HfGa2-type TiAl2 (r2SCAN structure) was studied in PBEsol + Boltzmann transport with a constant mean free path (remark: the same calculation in r2SCAN missed its lab check; so anisotropic that a polycrystal's value can lie far from the mean), where its apparent carrier density from the size of the mean Hall coefficient at 295 K equals 3.07 ×10²² cm⁻³ and its Hall mobility at 295 K per nm of mean free path equals 0.985 cm²/(V s). Within r2SCAN+SOC + Boltzmann transport with a constant mean free path, rock-salt NbC (Fm-3m) (r2SCAN structure) (remark: the same calculation in r2SCAN missed its lab check) is found to have an apparent carrier density from the size of the mean Hall coefficient at 295 K of 6.83 ×10²² cm⁻³ and a Hall mobility at 295 K per nm of mean free path of 1.28 cm²/(V s). Lu3BC3 (Cmcm) (r2SCAN structure, axes a < b < c) was studied in PBEsol + Boltzmann transport with a constant mean free path (remark: the same calculation in r2SCAN missed its lab check), where its apparent carrier density from the size of the mean Hall coefficient at 295 K equals 2.46 ×10²² cm⁻³ and its Hall mobility at 295 K per nm of mean free path equals 0.614 cm²/(V s). Within HSE06 + Boltzmann transport with a constant mean free path, L12 Pt3In (r2SCAN structure) (remark: the same calculation in r2SCAN missed its lab check) is found to have an apparent carrier density from the size of the mean Hall coefficient at 295 K of 2.17 ×10²² cm⁻³ and a Hall mobility at 295 K per nm of mean free path of 2.83 cm²/(V s). CaSb2 (P21/m) (r2SCAN structure, axes b < a < c) was studied in r2SCAN + Boltzmann transport with a constant mean free path (remark: this method missed its lab check; without dispersion, so weakly bound layers or chains may lie too far apart; the bands' parts of the mean Hall coefficient nearly cancel, so unequal scattering could change even its sign; so anisotropic that a polycrystal's value can lie far from the mean), where its apparent carrier density from the size of the mean Hall coefficient at 295 K equals 0.750 ×10²² cm⁻³ and its Hall mobility at 295 K per nm of mean free path equals 1.20 cm²/(V s). HfNiSi (Pnma) (r2SCAN structure, axes b < a < c) was studied in HSE06 + Boltzmann transport with a constant mean free path (remark: the same calculation in r2SCAN missed its lab check; its Fermi surface is small, so slight doping could change this greatly), where its apparent carrier density from the size of the mean Hall coefficient at 295 K equals 0.131 ×10²² cm⁻³ and its Hall mobility at 295 K per nm of mean free path equals 3.14 cm²/(V s). Within PBEsol + Boltzmann transport with a constant mean free path, the yttrium iridium boride YIr4B4 (P4_2/n) (r2SCAN structure) (remark: the same calculation in r2SCAN missed its lab check; so anisotropic that a polycrystal's value can lie far from the mean) is found to have an apparent carrier density from the size of the mean Hall coefficient at 295 K of 4.50 ×10²² cm⁻³ and a Hall mobility at 295 K per nm of mean free path of 0.484 cm²/(V s). Within r2SCAN+SOC + Boltzmann transport with a constant mean free path, C15 LaPt2 (Fd-3m) (r2SCAN structure) (remark: the same calculation in r2SCAN missed its lab check) is found to have an apparent carrier density from the size of the mean Hall coefficient at 295 K of 0.387 ×10²² cm⁻³ and a Hall mobility at 295 K per nm of mean free path of 5.92 cm²/(V s).